First-principles data

Compound & Space group & Theory & Shear modulus (Hill average) [GPa] & Young's modulus (Hill average) [GPa] & Elastic constant C11 [GPa] & Elastic constant C12 [GPa] & Elastic constant C13 [GPa] & Elastic constant C33 [GPa] \\
\hline
Ag4S3 & I41/amd & MACE-MPA-0 (machine-learned potential) & 6.12 & 17.60 & 58.20 & 30.21 & 49.96 & 98.11 \\